## 180° domain wall on the (110) plane in tetragonal BaTiO3, biaxially strained by -3% in the plane perpendicular to the polarization
DFT-r2SCAN results
remark: the same calculation in r2SCAN+rVV10 missed its lab check
width 2ξ of the hyperbolic-tangent domain wall profile: 3.0 Å

## R3c-LiTaO3, 180° wall on (10-10), 180° X wall, ε_xx = ε_yy = -3%, z ∥ polar axis
r²SCAN+rVV10 results
width 2ξ of the hyperbolic-tangent domain wall profile: 1.8 Å

## R3c-LiNbO3, 180° wall on (10-10), 180° X wall, ε_xx = ε_yy = -2%, z ∥ polar axis
DFT-PBEsol results
width 2ξ of the hyperbolic-tangent domain wall profile: 1.9 Å